Mg_Si in CoSi₂(110) (Co/Si-terminated, site depth 3.8 Å); BEEF-vdW on rescaled rev-vdW-DF2 geometries (remark: the same calculation in rev-vdW-DF2 missed its lab check on pure metals); E_f(Mg_Si) with respect to solid Mg and Si: 1.16 eV
Ir in place of one Ti atom 2.2 Å below the Ti(0001) surface; rev-vdW-DF2 (remark: this method missed its lab check on pure metals; magnetic, but relaxed without spin); E_f(Ir_Ti) with respect to solid Ir and Ti: -1.38 eV; E_segr from a like site at 4.5 Å depth to this site (negative if exothermic): 0.11 eV
Nb on Zr's site in amorphous Zr41Si11N48, mean over sites; DFT (r2SCAN) (remark: not checked against measurements; a learned potential made the glass); substitutional defect formation energy (bulk Nb and bulk Zr reservoirs): 1.31 eV
Zr on Ta's site in amorphous Ta39Al14N47, mean over sites; PBEsol on r²SCAN geometries (remark: not checked against measurements; a learned potential made the glass); substitutional defect formation energy (bulk Zr and bulk Ta reservoirs): -0.93 eV
substitutional Rh at a lattice site 1.7 Å below the ferromagnetic Ni(100) surface; RPBE on rescaled rev-vdW-DF2 geometries (remark: the same calculation in rev-vdW-DF2 missed its lab check on pure metals); Rh_Ni defect formation energy (μ_Rh from solid Rh, μ_Ni from ferromagnetic bulk Ni): 0.07 eV; E_segr from a like site at 5.2 Å depth to this site (negative if exothermic): -0.01 eV
Bi_Ta in a-Ir₄₅Ta₅₅, mean over sites; DFT (r2SCAN) (remark: not checked against measurements; a learned potential made the glass; only 2 sites gave a value); substitutional defect formation energy (bulk Bi and bulk Ta reservoirs): 2.66 eV
S in place of one Zr atom 4.3 Å below the Si-terminated ZrSi2(021) surface, axes c < a < b, S relaxes off the site; RPBE on rescaled rev-vdW-DF2 geometries (remark: the same calculation in rev-vdW-DF2 missed its lab check on pure metals); ΔE for host + H₂S(g) → host with S replacing one Zr + H₂(g) + Zr(s): 4.71 eV; E_segr from a like site at 4.6 Å depth to this site (negative if exothermic): 0.35 eV
Ru in place of one Si atom 3.4 Å below the Si/Ti-terminated TiSi(210) surface, axes b < c < a; rev-vdW-DF2 (remark: this method missed its lab check on pure metals); E_f(Ru_Si) with respect to solid Ru and Si: 1.39 eV; E_segr from a like site at 5.0 Å depth to this site (negative if exothermic): -0.14 eV
substitutional Pd on one Si site 0.5 Å below the Si-terminated (112) surface of tetragonal WSi₂; BEEF-vdW on rescaled rev-vdW-DF2 geometries (remark: the same calculation in rev-vdW-DF2 missed its lab check on pure metals); E_f(Pd_Si) with respect to solid Pd and Si: -0.38 eV; E_segr from a like site at 4.4 Å depth to this site (negative if exothermic): -2.48 eV
Mo_Ti defect at a depth of 1.3 Å in Si-terminated C49-TiSi₂(021), axes a < c < b; RPBE on rescaled rev-vdW-DF2 geometries (remark: the same calculation in rev-vdW-DF2 missed its lab check on pure metals; the real surface would probably be partly covered by its own adatoms); E_f(Mo_Ti) with respect to solid Mo and Ti: 0.75 eV; E_segr from a like site at 4.5 Å depth to this site (negative if exothermic): -0.19 eV
single hydrogen atom substituted into the niobium lattice 4.6 Å beneath the (110) face, H sits at the side of the vacancy, whose formation is included; rev-vdW-DF2 (remark: this method missed its lab check on pure metals); energy to substitute H for Nb, with H from ½ H₂(g) and Nb returned to Nb(s): 2.05 eV
Ti₅Si₃(0001) slab with one S atom substituted at the Si site 5.1 Å below its Si/Ti-terminated surface; BEEF-vdW on rescaled rev-vdW-DF2 geometries (remark: the same calculation in rev-vdW-DF2 missed its lab check on pure metals; not fully relaxed); ΔE for host + H₂S(g) → host with S replacing one Si + H₂(g) + Si(s): -0.50 eV
Sb on one Ti site 2.2 Å below the TiN(100) surface; rev-vdW-DF2 (remark: this method missed its lab check on pure metals; run without spin, though it may be magnetic); substitutional impurity formation energy (μ_Sb set by gaseous SbH₃ minus 3/2 H₂, μ_Ti by bulk solid Ti): 7.02 eV; E_segr from a like site at 4.2 Å depth to this site (negative if exothermic): 0.27 eV
La_Ta in a-Ta₅₀N₃₂O₁₈, mean over sites; RPBE on r²SCAN geometries (remark: not checked against measurements; a learned potential made the glass); substitutional defect formation energy (bulk La and bulk Ta reservoirs): 1.17 eV
one B atom filling a single Ni vacancy 4.3 Å beneath the Al-terminated (100) facet of NiAl; r²SCAN+rVV10 on rescaled rev-vdW-DF2 geometries (remark: the same calculation in rev-vdW-DF2 missed its lab check on pure metals; the clean slab may be magnetic); B-for-Ni substitutional energy with μ(B) = E(BH₃, gas) − (3/2)E(H₂, gas) and μ(Ni) = E(FM bulk Ni) per atom: 1.90 eV
La_W in a-W₂C, mean over sites; RPBE on r²SCAN geometries (remark: not checked against measurements; a learned potential made the glass); substitutional defect formation energy (bulk La and bulk W reservoirs): 1.16 eV
Nb_Ta in a-Ir₄₅Ta₅₅, mean over sites; RPBE on r²SCAN geometries (remark: not checked against measurements; a learned potential made the glass; only 2 sites gave a value); substitutional defect formation energy (bulk Nb and bulk Ta reservoirs): 0.11 eV
Li_Ta in a-Ru₃₇Ta₃₇N₂₆, mean over sites; DFT (r2SCAN) (remark: not checked against measurements; a learned potential made the glass; only 2 sites gave a value); substitutional defect formation energy (bulk Li and bulk Ta reservoirs): 1.15 eV
one Ir atom filling a single Ta vacancy 1.2 Å beneath the Si-terminated (101̄2) facet of TaSi₂; rev-vdW-DF2 (remark: this method missed its lab check on pure metals); E_f(Ir_Ta) with respect to solid Ir and Ta: 0.06 eV; E_segr from a like site at 4.2 Å depth to this site (negative if exothermic): -1.04 eV
In on Cu's site in amorphous Cu50Zr50, mean over sites; RPBE on r²SCAN geometries (remark: not checked against measurements; a learned potential made the glass); substitutional defect formation energy (bulk In and bulk Cu reservoirs): 0.32 eV
Nb_Ta in a-Ta₇₅Si₂₅, mean over sites; DFT (r2SCAN) (remark: not checked against measurements; a learned potential made the glass); substitutional defect formation energy (bulk Nb and bulk Ta reservoirs): -0.01 eV
single iridium atom substituted into the rhodium lattice 1.2 Å beneath the (110) face; r²SCAN+rVV10 on rescaled rev-vdW-DF2 geometries (remark: the same calculation in rev-vdW-DF2 missed its lab check on pure metals); E_f(Ir_Rh) with respect to solid Ir and Rh: -0.12 eV; E_segr from a like site at 5.2 Å depth to this site (negative if exothermic): -0.07 eV
W in place of one Ru atom in the top plane of the Ru(10-11) surface; rev-vdW-DF2 (remark: this method missed its lab check on pure metals); E_f(W_Ru) with respect to solid W and Ru: 0.00 eV; E_segr from a like site at 4.4 Å depth to this site (negative if exothermic): 0.28 eV
V substituting for Ti in amorphous Ti₄₂Si₈N₅₀, mean over sites; RPBE on r²SCAN geometries (remark: not checked against measurements; a learned potential made the glass); substitutional defect formation energy (bulk V and bulk Ti reservoirs): 1.12 eV
single rhodium atom substituted into the copper lattice 5.4 Å beneath the (100) face; RPBE on rescaled rev-vdW-DF2 geometries (remark: the same calculation in rev-vdW-DF2 missed its lab check on pure metals); E_f(Rh_Cu) with respect to solid Rh and Cu: -0.05 eV
Sb_Si in NiSi(010) (Ni/Si-terminated, site depth 1.6 Å), axes b < a < c; r²SCAN+rVV10 on rescaled rev-vdW-DF2 geometries (remark: the same calculation in rev-vdW-DF2 missed its lab check on pure metals; metastable, as a structure with a displaced host atom lies lower); substitutional impurity formation energy (μ_Sb set by gaseous SbH₃ minus 3/2 H₂, μ_Si by bulk solid Si): 0.15 eV; E_segr from a like site at 5.0 Å depth to this site (negative if exothermic): -0.10 eV
Ir in place of one Si atom 0.4 Å below the Si-terminated NbSi2(10-12) surface; RPBE on rescaled rev-vdW-DF2 geometries (remark: the same calculation in rev-vdW-DF2 missed its lab check on pure metals); E_f(Ir_Si) with respect to solid Ir and Si: 0.93 eV; E_segr from a like site at 4.1 Å depth to this site (negative if exothermic): -0.45 eV
Sc_Si in CoSi(100) (Co/Si-terminated, site depth 0.6 Å); r²SCAN+rVV10 on rescaled rev-vdW-DF2 geometries (remark: the same calculation in rev-vdW-DF2 missed its lab check on pure metals; the slab may have a lower magnetic state; the clean slab may be magnetic); E_f(Sc_Si) with respect to solid Sc and Si: 0.06 eV
Sb_Ru in a-Ru₅₀Zr₅₀, mean over sites; DFT (r2SCAN) (remark: not checked against measurements; a learned potential made the glass); substitutional defect formation energy (bulk Sb and bulk Ru reservoirs): -0.52 eV
palladium substituting for a single rhodium atom 0.8 Å beneath the silicon-terminated (011) surface of RhSi in the MnP structure, axes b < a < c; BEEF-vdW on rescaled rev-vdW-DF2 geometries (remark: the same calculation in rev-vdW-DF2 missed its lab check on pure metals); E_f(Pd_Rh) with respect to solid Pd and Rh: 0.28 eV; E_segr from a like site at 3.3 Å depth to this site (negative if exothermic): -0.22 eV
substitutional Ir on one Si site 0.5 Å below the Si-terminated (112) surface of tetragonal MoSi₂; RPBE on rescaled rev-vdW-DF2 geometries (remark: the same calculation in rev-vdW-DF2 missed its lab check on pure metals; metastable, as a structure with a displaced host atom lies lower); E_f(Ir_Si) with respect to solid Ir and Si: 0.29 eV; E_segr from a like site at 4.4 Å depth to this site (negative if exothermic): -2.27 eV
Sb on Ru's site in amorphous Ru50Ta50, mean over sites; RPBE on r²SCAN geometries (remark: not checked against measurements; a learned potential made the glass; only 2 sites gave a value); substitutional defect formation energy (bulk Sb and bulk Ru reservoirs): 0.70 eV